{"formula": "orthorhombic HBO2", "sg": "#19", "xc": "hybrid DFT (HSE06)", "calculated least direct gap [eV]": 9.12}